Calculated properties

We ran PBEsol ΔSCF on r2SCAN geometries on Te on O's site in monoclinic ZrO2 (space group P21/c) (charge 0, on the O site with 3 Zr at 2.05 to 2.16 Å, atom: Zr with 6 O at 2.04 to 2.42 Å and 1 Te at 2.61 Å, 2.6 Å from the defect) (remark: such values missed their lab check, which had only other elements) and found that its Zr 3d core-level shift (CLS) referenced to the ideal bulk crystal is -0.65 eV.